r²SCAN predicts that an Au4V(110) slab [I4/m, No. 87] has an E_surf of 1.22 J/m².